Calculations on K2Li8TaNbO10 [P1] (+1.6% (010) biaxial strain) with HSE06 yield a calculated minimum direct energy gap of 5.713 eV.